Computed values

A sheet of WSTe (two layers, turned 180°, S over W) was studied in r2SCAN+D3(BJ), where its binding energy of the two layers equals 0.456 J/m².

A sheet of In2SeS (two layers, turned 180°, S over In) was studied in PET-OMAD-S+D3(BJ) (machine-learned potential), where its binding energy of the two layers equals 0.465 J/m².

A nanosheet of boron phosphide (BP) (untwisted bilayer, B facing a hollow of the other layer) was studied in r2SCAN+rVV10, where its binding energy of the two layers equals 0.256 J/m².

Within SevenNet-0+D3(BJ) (machine-learned potential), a nanosheet of GaInSeTe (2L, parallel, top-layer Se over bottom-layer Te) is found to have a binding energy of the two layers of 0.221 J/m².